Calculated properties

Q: What does r²SCAN+rVV10 give for an unsupported (-101) nanosheet comprising 5 cationic layers of m-HfO2 (P21/c) (no adsorbates) (remark: this method missed its lab check)?
A: The change from the bulk in the spacing between cation layers 1 and 2 (counted from the surface, mean of both faces) is -9.1 % and the change from the bulk in the spacing between cation layers 2 and 3 (counted from the surface, mean of both faces) is 0.7 %.

Task: estimate the r²SCAN+rVV10 result for an isolated slab with 4 metal-atom layers built from bulk non-polar Pbcn ZrO2 in the (110) orientation (indexed in a 5.0 × 5.6 × 5.2 Å basis, double-sided H2O adsorption, 3 per side per 39 Å² cell) (remark: not checked against measurements; the Pbcn crystal isn't quite a minimum; it may have no barrier to the lower form; only metastable).
Answer: change from the bulk in the spacing between cation layers 1 and 2 (counted from the surface, mean of both faces) -3.1 % and change from the bulk in the spacing between cation layers 2 and 3 (counted from the surface, mean of both faces) -2.2 %

Q: What does r²SCAN+rVV10 give for an unsupported 7-cation-layer (110) slab cleaved from ferroelectric o-Hf0.5Zr0.5O2 (Pca21) (polar c axis, layer-by-layer Hf/Zr ordering, no adsorbates) (remark: this method missed its lab check)?
A: The change from the bulk in the spacing between cation layers 1 and 2 (counted from the face with the higher vacuum level) is -11.1 %, the change from the bulk in the spacing between cation layers 2 and 3 (counted from the face with the higher vacuum level) is 5.9 %, the change from the bulk in the spacing between cation layers 3 and 4 (counted from the face with the higher vacuum level) is -0.6 %, the change from the bulk in the spacing between cation layers 4 and 5 (counted from the face with the higher vacuum level) is -2.8 %, the change from the bulk in the spacing between cation layers 5 and 6 (counted from the face with the higher vacuum level) is 7.1 % and the change from the bulk in the spacing between cation layers 6 and 7 (counted from the face with the higher vacuum level) is -17.0 %.